Al1 Li1 Mo1 Os1 (space group F-43m, no. 216), +2.4% biaxial strain in the (001) plane, other dimensions held by r2SCAN meta-GGA → electronic DOS in a window of about ±0.2 eV centered on the Fermi energy 0.101 states/eV per atom, strain energy per atom 20.76 meV atom⁻¹, half-trace of the in-plane stress tensor (compression negative) 9.540 GPa
BaScSe2 (space group R-3m) by HSE06 hybrid DFT → cell volume per atom 26 A^3/atom